DFT results

At the RPBE on r2SCAN geometries level, Ir_Cu at the (111) extrinsic stacking fault in Cu in Fm3̄m (remark: not checked against measurements) shows an E_seg at the site nearest the fault plane, negative for binding of 0.025 eV and a segregation energy at the lowest-energy site near the fault (negative = bound) of 0.012 eV.
At the RPBE on r2SCAN geometries level, W-site Sb at the energy barrier top for 1/2[111̄] shear on (112) in W in Im3̄m (remark: not checked against measurements) shows an E_seg at the site nearest the fault plane, negative for binding of -1.303 eV.
At the HSE06 on r2SCAN geometries level, Na substituting for Zn at the I2 intrinsic stacking fault on (0001) in zinc oxide (ZnO) in P6₃mc (in the q = -1 charge state) (remark: not checked against measurements) shows a dopant segregation energy at the site closest to the fault plane, taken from the side of the polar fault with the lower dopant energy, negative values meaning segregation is favored of 0.059 eV and a dopant segregation energy at the most favorable site near the fault, taken from the side of the polar fault with the lower dopant energy, negative values meaning segregation is favored of 0.007 eV.
According to PBEsol on r2SCAN geometries, substitutional Hf solute on the Nb site at a coherent (112) twin boundary in Nb in Im3̄m (translated along the interface relative to the ideal geometry) (remark: not checked against measurements) has an E_seg at the site nearest the fault plane, negative for binding of -0.136 eV.
At the PBEsol on rescaled r2SCAN geometries (VASP) level, Hf_Ru at the (111) intrinsic stacking fault in Ru in Fm3̄m (remark: not checked against measurements) shows an E_seg at the site nearest the fault plane, negative for binding of 0.450 eV and a segregation energy at the lowest-energy site near the fault (negative = bound) of -0.089 eV.
At the HSE06 on r2SCAN geometries (VASP) level, substitutional Ti on the Si site at the (4,1) stacking fault on the (0001) plane in SiC in P6₃mc (4H polytype, Zhdanov notation read towards the Si face, charge state 0) (remark: not checked against measurements) shows a segregation energy E_seg from a cubic site in the bulk to the site nearest the stacking-fault plane (negative values indicate attraction) of 0.085 eV and a ΔE_seg (most stable site near the fault vs. bulk cubic site, < 0 if bound) of 0.006 eV.
According to r2SCAN (VASP), Li_Ag at the (111) intrinsic stacking fault in Ag in Fm3̄m (remark: not checked against measurements) has an E_seg at the site nearest the fault plane, negative for binding of -0.005 eV.
At the RPBE on rescaled r2SCAN geometries (VASP) level, Mg_Al at the (111) intrinsic stacking fault in Al in Fm3̄m (remark: not checked against measurements) shows an E_seg at the site nearest the fault plane, negative for binding of -0.021 eV.
At the PBEsol on rescaled r2SCAN geometries (VASP) level, Te substituting for As at the (110) antiphase boundary in gallium arsenide (GaAs) in F4̄3m (translated along the interface relative to the ideal geometry, total charge +1) (remark: not checked against measurements) shows an E_seg at the site nearest the fault plane, negative for binding of 0.171 eV and a segregation energy at the lowest-energy site near the fault (negative = bound) of 0.002 eV.
At the HSE06 on r2SCAN geometries (VASP) level, B_Si at the (111) intrinsic stacking fault in Si in Fd3̄m (in the q = -1 charge state) (remark: not checked against measurements; may be wrong, to judge by measurements) shows an E_seg at the site nearest the fault plane, negative for binding of 0.049 eV and a segregation energy at the lowest-energy site near the fault (negative = bound) of 0.001 eV.
At the r2SCAN (VASP) level, Mg substituting for Sc at the (111) antiphase boundary in Al₃Sc intermetallic in Pm3̄m (1/2[11̄0] translation across the fault plane) (remark: not checked against measurements; the reference site may not be converged) shows an E_seg at the site nearest the fault plane, negative for binding of -0.501 eV and a change in the fault energy per 1% of sites (of the Sc sites, estimated for a dilute random solution) of -7.3 mJ/m².
At the RPBE on rescaled rev-vdW-DF2 geometries level, W in place of one Ti atom in the top plane of the Ti(0001) surface (remark: the same calculation in rev-vdW-DF2 missed its lab check on pure metals; magnetic, but relaxed without spin; reference state: magnetic, but relaxed without spin) shows an E_segr from a like site at 4.5 Å depth to this site (negative if exothermic) of -0.08 eV.
According to rev-vdW-DF2, substitutional As at the Si site 0.6 Å below the Co/Si-terminated CoSi(100) surface (remark: this method missed its lab check on pure metals) has an E_segr from a like site at 4.4 Å depth to this site (negative if exothermic) of -0.85 eV.
According to RPBE on rescaled rev-vdW-DF2 geometries, substitutional C at the Ta site 0.8 Å below the Si-terminated TaSi₂(101̄2) surface (off-site relaxation of C) (remark: the same calculation in rev-vdW-DF2 missed its lab check on pure metals; metastable, as a structure with a displaced host atom lies over 1 eV lower; reference state: a host atom moved far off its site; reference state: metastable, as the impurity lies lower away from the site) has an E_segr from a like site at 4.2 Å depth to this site (negative if exothermic) of -1.37 eV.
According to PBEsol on r2SCAN geometries, Mo on Al's site at the antiphase boundary on (110) in RuAl in Pm-3m (with a shift of 1/2[1-11], after sliding sideways from the ideal structure) (remark: not checked against measurements) has an E_seg at the site nearest the fault plane, negative for binding of 0.067 eV and a segregation energy at the lowest-energy site near the fault (negative = bound) of 0.024 eV.
At the RPBE on r2SCAN geometries level, substitutional Sc solute on the Mo site at a coherent (112) twin boundary in Mo in Im3̄m (remark: not checked against measurements) shows an E_seg at the site nearest the fault plane, negative for binding of 0.001 eV.
At the RPBE on r2SCAN geometries level, Os on Au's site at the intrinsic stacking fault on (111) in Au in Fm-3m (remark: not checked against measurements; this method finds another magnetic state) shows an E_seg at the site nearest the fault plane, negative for binding of 0.102 eV and a segregation energy at the lowest-energy site near the fault (negative = bound) of 0.008 eV.
According to PBEsol on r2SCAN geometries, Si substituting for N at the I2 intrinsic stacking fault on (0001) in aluminum nitride (AlN) in P6₃mc (in the q = -1 charge state) (remark: not checked against measurements) has a dopant segregation energy at the site closest to the fault plane, taken from the side of the polar fault with the lower dopant energy, negative values meaning segregation is favored of -0.025 eV and a dopant segregation energy at the most favorable site near the fault, taken from the side of the polar fault with the lower dopant energy, negative values meaning segregation is favored of -0.168 eV.
At the PBEsol on rescaled r2SCAN geometries (VASP) level, Zn substituting for Ga at the (110) antiphase boundary in gallium antimonide (GaSb) in F4̄3m (in the q = -1 charge state) (remark: not checked against measurements) shows an E_seg at the site nearest the fault plane, negative for binding of 0.164 eV and a segregation energy at the lowest-energy site near the fault (negative = bound) of -0.021 eV.
At the BEEF-vdW on rescaled rev-vdW-DF2 geometries level, substitutional Sb on one Si site 1.5 Å below the Si-terminated IrSi(011) surface (cell edges b₀ < a₀ < c₀) (remark: the same calculation in rev-vdW-DF2 missed its lab check on pure metals; metastable, as the impurity lies lower away from the site; reference state: a whole plane shifted sideways, so it may depend on the slab's size) shows an E_segr from a like site at 4.5 Å depth to this site (negative if exothermic) of 0.11 eV.
At the RPBE on r2SCAN geometries level, Al substituting for Si at the (110) stacking fault in tungsten silicide (WSi₂) in I4/mmm (1/4[11̄1] translation across the fault plane) (remark: not checked against measurements) shows an E_seg at the site nearest the fault plane, negative for binding of -0.165 eV.
At the RPBE on r2SCAN geometries level, Be on Ir's site at the intrinsic stacking fault on (111) in Ir in Fm-3m (remark: not checked against measurements) shows an E_seg at the site nearest the fault plane, negative for binding of -0.301 eV.
At the r²SCAN level, Ge on N's site at the I2 stacking fault on (0001) in GaN in P63mc (charge -1) (remark: not checked against measurements) shows a dopant segregation energy at the site closest to the fault plane, taken from the side of the polar fault with the lower dopant energy, negative values meaning segregation is favored of -0.023 eV and a dopant segregation energy at the most favorable site near the fault, taken from the side of the polar fault with the lower dopant energy, negative values meaning segregation is favored of -0.049 eV.
According to PBEsol on r2SCAN geometries, Ge replacing Zr at the metal-centered coherent twin boundary (cations on the twin plane), (111), in zirconium nitride (ZrN) in Fm3̄m (remark: not checked against measurements; the reference site may not be converged) has an E_seg at the site nearest the fault plane, negative for binding of 0.227 eV and a segregation energy at the lowest-energy site near the fault (negative = bound) of -0.064 eV.